Simulation summary

tetragonal (P42/nmc) phase of HfO₂ doped with Ho on 12.5% of cation sites, with 3.12% of the O sites vacant for charge compensation, fully relaxed Hf₂₈Ho₄O₆₂ supercell, one special quasi-random structure
functional: r2SCAN+rVV10
remark: the tetragonal cell is distorted, and is tetragonal only on average
average AIM (Bader) charge of Ho: 2.23 e
average AIM (Bader) charge of Hf: 2.73 e
average AIM (Bader) charge of O: -1.38 e